Simulation summary

- PtCu6Zn2 (C2/m, #12): DFT (r2SCAN) shortest Cu–Cu bond length 2.47 Å, minimum Cu–Zn interatomic distance 2.55 Å, minimum Pt–Cu interatomic distance 2.61 Å
- Zn6Al (P4/nbm, #125): DFT (r2SCAN) shortest Zn–Zn bond length 2.40 Å, minimum Zn–Al interatomic distance 2.84 Å